formula & space group & theory & remark & result \\
\hline
BaAg$_4$Sb$_2$ & P4$_2$/mnm & r²SCAN+SOC & doubtful: it includes the strain energy of another functional's geometry & formation enthalpy -0.37 eV atom⁻¹ \\
Ti$_2$Ag$_3$AuGa$_2$ & P4mm & TM & - & mean density of states in a window of roughly ±0.4 eV centred on E$_F$ 0.618 states/eV per atom; degree of spin polarisation around E$_F$ 4.24 %; largest atomic spin magnetic moment 0.720 μ_B \\